Sc4SiSe2S [Fmmm, No. 69] was studied in HSE06, where its density of states within about 0.4 eV of the Fermi level equals 0.311 states/eV per atom.
Within r2SCAN, Ba3HfZr2Sb6 [C2/m] is found to have a density of states within about 0.4 eV of the Fermi level of 0.224 states/eV per atom, a shear modulus (Hill average) of 29.13 GPa, a Young's modulus (Hill average) of 73.82 GPa, a Poisson's ratio (Hill average) of 0.267, a longitudinal speed of sound in a polycrystal of 3.789 km/s and a transverse speed of sound in a polycrystal of 2.135 km/s.
Within LDA, Ba2SrScTi2O9 [P-3m1, No. 164] is found to have a density of states within about 0.4 eV of the Fermi level of 0.505 states/eV per atom.
Within PBEsol, CoFeBi2O8 [Cmmm] (remark: doubtful: the run may have ended in a false, metastable or unconverged electronic or spin state) is found to have a density of states within about 0.4 eV of the Fermi level of 0.480 states/eV per atom, a spin polarisation near the Fermi level of -46.57 % and a largest spin moment on one atom of 1.972 μB.
Within r2SCAN, Sc4Bi3Se [Cmmm, No. 65] (Cmmm configuration) is found to have a density of states within about 0.4 eV of the Fermi level of 0.397 states/eV per atom.
Within rev-vdW-DF2, Ge2BiO3 [C2/m, No. 12] is found to have a density of states within about 0.4 eV of the Fermi level of 0.218 states/eV per atom.
HfVNi4 [Pmmn, No. 59] (same cell size and shape as VMoNi4) was studied in HISS, where its density of states within about 0.4 eV of the Fermi level equals 0.464 states/eV per atom.
Mn8Te3Se5 [Cm] (on the lattice of Zn8Te3Se5) was studied in rVV10, where its density of states within about 0.4 eV of the Fermi level equals 0.901 states/eV per atom, its spin polarisation near the Fermi level equals -5.70 % and its largest spin moment on one atom equals 4.098 μB.